Calculated properties

Formula; Space group; Case; experiment; Functional; Remark; Result
As1 Cu1 Se1 Te1; C2/m; (100) slab; -; r2SCAN+rVV10; -; specific surface energy 0.13 J/m2
Be1 Cl18 Li16; C222; -; -; an optimally tuned hybrid; -; calculated band gap Eg 9.69 eV
Bi2 O9 Ti3; C2/c; -; -; r2SCANh; -; total magnetic moment per atom 0.00 μB per atom
Au1 K1 S1; Ccc2; (110) slab; -; r²SCAN; -; specific surface energy 0.31 J/m2
C2 Li1 Mg1 Nb1 O3 Ti2; R3m; -; -; r²SCAN; -; enthalpy of formation -2.04 eV atom⁻¹
NaAlTe2; I4/mcm; -; -; r²SCAN; -; "crystal density 4.30 g cm⁻³; E_compound − E_competing phases 12 meV/atom; cohesive energy of the solid 3.13 eV atom⁻¹"
Ba1 Bi2 O6; P-31m; -; -; r²SCAN; -; total magnetic moment per atom 0.00 μB per atom
Ge1 Ni2 Si1 Ti2; P-4m2; -; -; r²SCAN; -; "crystal density 6.00 g cm⁻³; E_compound − E_competing phases 23 meV/atom; cohesive energy of the solid 5.32 eV atom⁻¹"
Cl6 F8 Nb1 O2 Te2 V1; Pm; -; -; r2SCAN+rVV10; -; "crystal density 3.64 g cm⁻³; E_compound − E_competing phases 28 meV/atom; cohesive energy of the solid 3.97 eV atom⁻¹"
C14 PrOs2; -; -; saturation moment per atom 0.333 μB (0 K); r²SCAN; 4f moments left out; total magnetic moment per atom 0.00 μB per atom
In14 Mg3 N24 Sn3 Y4; Cm; -; -; r²SCAN; -; mean atomic volume 15.1 Å3/atom
B2 Be3 Mg1 N2; R3m; (01-15) slab; -; r²SCAN; -; specific surface energy 1.78 J/m2